Calculated properties

Compound; Space group; Functional; Result
Ni₃InGa₂; P6/mmm, hexagonal; r2SCAN; "crystal density 8.06 g/cc; energy above the convex hull of competing phases -1 meV per atom; atomisation energy per atom 4.02 eV per atom; DOS at EF 0.45 per eV per atom"
ScSbS3; Pnma; r²SCANh; ΔEf -1.27 eV per atom